{"compound": "monoclinic zirconium(IV) oxide", "space_group": "#14", "system": "Mn_Zr, spin-3/2 center with charge 0 and roughly C1 symmetry", "method": "DD-PBE0 on HSE06 geometries", "total spin population on the Mn atoms [electrons]": 3.03, "total spin population on the O atoms [electrons]": -0.06, "total spin population on the Zr atoms [electrons]": 0.03}
{"compound": "cubic yttrium sesquioxide", "space_group": "Ia-3", "system": "Mn incorporated on the Y sublattice, charge state +1, total spin 3/2, Y site with CN = 6 (avg. Y–O 2.28 Å), point group ≈ S6", "method": "r²SCAN on HSE06 geometries", "total spin population on the Mn atoms [electrons]": 3.02, "total spin population on the O atoms [electrons]": -0.04, "total spin population on the Y atoms [electrons]": 0.02}